Simulation summary

With r2SCAN+rVV10 shifted to the HSE06 gap, we obtain for Ag₂TcBr₄F₂ [P-1] a computed absorption onset relative to the band gap of 0.12 eV. Calculations on RbMnH₂Cl₈ [P-1] with r2SCAN+U+rVV10 shifted to the HSE06 gap yield a computed absorption onset relative to the band gap of 0.04 eV, an energy at which direct absorption first reaches 10 per micrometre of 1.69 eV, a direct contribution to the absorption coefficient at 589 nm of 11 per μm and an ideal solar conversion efficiency of a 0.5 micron thick PV cell without phonon-assisted absorption of 31.9 %. Calculations on Co₃Cr₃Te₂O₁₆ [Cm] with r2SCAN+U shifted to the HSE06 gap yield a computed absorption onset relative to the band gap of 0.32 eV, a direct contribution to the absorption coefficient at 589 nm of 8.7 per μm and an ideal solar conversion efficiency of a 0.5 micron thick PV cell without phonon-assisted absorption of 22.9 %. With r2SCAN+U+rVV10 shifted to the HSE06 gap, we obtain for Fr₂CoCl₅ [I4mm] a computed absorption onset relative to the band gap of 0.30 eV, an energy at which direct absorption first reaches 10 per micrometre of 2.01 eV, a direct contribution to the absorption coefficient at 589 nm of 14 per μm and an ideal solar conversion efficiency of a 0.5 micron thick PV cell without phonon-assisted absorption of 17.3 %. Calculations on Ca₂CoRuO₆ [P-1] with r2SCAN+U shifted to the HSE06 gap yield a computed absorption onset relative to the band gap of 0.12 eV, an energy at which direct absorption first reaches 10 per micrometre of 2.46 eV, a direct contribution to the absorption coefficient at 589 nm of 0.00 per μm and an ideal solar conversion efficiency of a 0.5 micron thick PV cell without phonon-assisted absorption of 15.0 %. Calculations on Li₂CeScSe₄ [P2/m] with r2SCAN shifted to the HSE06 gap yield a computed absorption onset relative to the band gap of 0.14 eV, an energy at which direct absorption first reaches 10 per micrometre of 4.52 eV, a direct contribution to the absorption coefficient at 589 nm of 0.00 per μm and an ideal solar conversion efficiency of a 0.5 micron thick PV cell without phonon-assisted absorption of 12.8 %. With r2SCAN+U shifted to the HSE06 gap, we obtain for Ba₅V₅O₁₄ [C2/m] a computed absorption onset relative to the band gap of 0.05 eV, a direct contribution to the absorption coefficient at 589 nm of 22 per μm and an ideal solar conversion efficiency of a 0.5 micron thick PV cell without phonon-assisted absorption of 29.5 %. Calculations on CrGeOS [P1] with r2SCAN shifted to the HSE06 gap yield a computed absorption onset relative to the band gap of 0.24 eV, an energy at which direct absorption first reaches 10 per micrometre of 1.79 eV, a direct contribution to the absorption coefficient at 589 nm of 15 per μm and an ideal solar conversion efficiency of a 0.5 micron thick PV cell without phonon-assisted absorption of 23.5 %. Calculations on CsMgPuTe₃ [Cmcm] with r2SCAN+rVV10 shifted to the HSE06 gap yield a computed absorption onset relative to the band gap of 0.40 eV, an energy at which direct absorption first reaches 10 per micrometre of 2.25 eV, a direct contribution to the absorption coefficient at 589 nm of 1.2 per μm and an ideal solar conversion efficiency of a 0.5 micron thick PV cell without phonon-assisted absorption of 17.0 %. With r2SCAN+rVV10 shifted to the HSE06 gap, we obtain for CsKPtBi₂ [Pmma] a computed absorption onset relative to the band gap of 0.13 eV and an energy at which direct absorption first reaches 10 per micrometre of 1.14 eV.